Crystal, Space group, Method, Remark, Energy relative to the composition-weighted average of LiZrSe2 and LiHfSe2 in their P-3m1 forms [meV atom⁻¹]
Li3HfZr2Se6, P-31m, AM05+SOC, doubtful: it includes the strain energy of another functional's geometry, -1.300